alpha-quartz SiO2 (space group P3221), F on O's site next to interstitial H, net spin 1 μB at charge -1 and 0 μB at charge -2 by HSE06 (remark: it has rearranged away from the named sites; one charge is never the lowest (negative U); the pair isn't bound at some charges; one vibration describes it poorly; such values missed their lab check) → mean number of phonons emitted (Huang–Rhys factor) on relaxing in charge state -1 from the charge -2 geometry 50, energy of the effective phonon mode at charge -1, 1D configuration coordinate for the -1/-2 transition 31 meV, mean number of phonons emitted (Huang–Rhys factor) on relaxing in charge state -2 from the charge -1 geometry 57, energy of the effective phonon mode at charge -2, 1D configuration coordinate for the -1/-2 transition 33 meV, PL FWHM (0 K, hole capture, initial charge -2) 0.63 eV